Calculated properties

Sr₂NiH₄ [C2/m]; DD-r2SCANH with spin-orbit coupling; lowest direct band-to-band transition energy minus band gap in DD-r2SCANH: 0.08 eV
orthorhombic calcium dichloride [Pnnm]; DD-r2SCANH; lowest direct band-to-band transition energy minus band gap in DD-r2SCANH: 0.00 eV
CsAuO₂ [I-42d]; DD-r2SCANH with spin-orbit coupling; lowest direct band-to-band transition energy minus band gap in DD-r2SCANH: 0.00 eV
cubic CsGeCl3 [Pm-3m]; DD-r2SCANH with spin-orbit coupling; lowest direct band-to-band transition energy minus band gap in DD-r2SCANH: 0.00 eV
PbLu₂O₄ [Pnma]; DD-r2SCANH with spin-orbit coupling; lowest direct band-to-band transition energy minus band gap in DD-r2SCANH: 0.05 eV
Al₃SbSe₄ [P2₁/m]; DD-r2SCANH with spin-orbit coupling; lowest direct band-to-band transition energy minus band gap in DD-r2SCANH: 0.59 eV
disilicon dinitride oxide [I4/m]; DD-r2SCANH; lowest direct band-to-band transition energy minus band gap in DD-r2SCANH: 0.00 eV
CsAgCl2 [P2/m]; DD-r2SCANH with spin-orbit coupling; lowest direct band-to-band transition energy minus band gap in DD-r2SCANH: 0.32 eV